Computed values

K3AlO3 [C2/m] / DFT-r2SCAN / volumetric mass density: 2.66 g/cm3 / E_hull (compound itself excluded from the hull): -20 meV/atom / cohesive energy: 4.27 eV/atom